compound, symmetry, functional, volume [Å³ per atom]
MoRhP, P-62m, r2SCAN, 13.6